Simulation summary

ordered Hf₀.₅Ti₀.₅O₂ (P2₁) was studied in r2SCAN (remark: doubtful), where its hole effective mass (harmonic mean over directions) equals 3.500 m_e.

Ca₂CoO₆V (P4/mmm) was studied in PBEsol, where its electronic DOS in a window of about ±0.2 eV centered on the Fermi energy equals 0.430 states/eV per atom and its spin polarisation near the Fermi level equals -64.19 %.